Calculated properties

crystal & symmetry & method & lowest q = 0 optical phonon frequency ν_opt (minus sign if imaginary) [1/cm] & lattice thermal conductivity (κ_xx + κ_yy + κ_zz)/3 at room temperature [W/m-K] & average lattice thermal conductivity of the isotopically pure crystal at room temperature [W/m-K] \\
\hline
GeIrLiZr & F-43m & PET-OMat-S (machine-learned potential) & 150.7 & 7.489 & 7.691 \\